DFT results

S$_4$TeZr (P2/m) | rev-vdW-DF2 | ΔH$_f$: -0.86 eV/atom
AgAl$_2$BrO$_3$ (Cm) | r²SCAN (remark: doubtful) | hole eff. mass (directional harmonic avg.): 0.639 m₀
CuCdScS3 (Cm) | mBJ (remark: doubtful) | hole eff. mass (directional harmonic avg.): 1.966 m₀
Au$_2$Cs$_2$KP$_2$Rb (Pm) | LDA | ΔH$_{mix}$ relative to Cs$_3$RbAu$_2$P$_2$ (Pm) and K$_3$RbAu$_2$P$_2$ (Pm): 10.77 meV/atom
GaO$_3$Y (Pcca) | r2SCAN+D3(BJ)-ATM | volume per atom: 12.5 Å3/atom
LiPtSnY (F$\bar{4}$3m) | HSE06 | calculated band gap: 0.98 eV
C$_2$HgN$_2$S$_2$ (C2/m), at a pressure of 1 GPa | DD-RSH-CAM | calculated band gap: 4.58 eV
NaAg2ScCl6 (R-3) | r²SCAN | low-frequency dielectric constant: 9.7
antifluorite dicalcium silicide | HISS | calculated minimum vertical band gap: 1.280 eV [experimental value: Ca2Si (Pnma): band gap = 0.9 eV (298 K, from conductivity slope or optical absorption edge, not stated which)]
GeSc$_2$ (P4/nmm) | r²SCAN | ab-plane electron-phonon resistivity at 300 K: 55.88 uOhm cm | ρ$_c$ (phonon-limited, 300 K): 81.88 uOhm cm | electron-phonon coupling constant λ: 0.220 | average distance an electron travels between collisions at 300 K: 4.627 nm
Zn2SeTe (P-4m2) | r²SCAN | average lattice thermal conductivity at 300 K: 12.96 W/m-K | κ$_{lat}$ ⊥ c at 300 K: 13.18 W/m-K | lattice contribution to the c-axis thermal conductivity at 300 K: 12.50 W/m-K | isotropic average of the lattice thermal conductivity tensor at 300 K in the absence of isotopic disorder: 13.51 W/m-K
Rh$_7$Ti (Fm$\bar{3}$m), +3% biaxial strain parallel to (001), zero out-of-plane strain | HSEsol | electronic DOS in a window of about ±0.2 eV centered on the Fermi energy: 0.851 states/eV per atom | elastic strain energy: 46.60 meV/atom | mean in-plane normal stress in the tension-positive convention: 17.25 GPa
CdF$_6$Tl (P$\bar{1}$) | r2SCAN+D3(BJ) | lowest zone-center optical phonon frequency (negative if imaginary): 98.75 cm-1
Cu$_2$Hg$_2$In$_2$S$_5$Te (P1) | PBEsol | modulus of rigidity (Hill average): 21.14 GPa | E$_{VRH}$: 57.17 GPa | highest zone-center phonon frequency of the computed cell: 313.6 cm-1 | ΔH$_{mix}$ relative to CuHgInTe$_3$ (Cm) and CuHgInS$_3$ (Cm): 14.94 meV/atom | isotropic Poisson ratio (VRH): 0.352 | polycrystalline longitudinal sound velocity: 3.885 km/s
GaAl3N4 (Pm) | PBEsol+D3(BJ) | volume per atom: 10.7 Å3/atom
CaGe$_2$NiSi (I4mm), at the lattice parameters of CaPtSiGe$_2$ | HSE06 | calculated band gap: 0.00 eV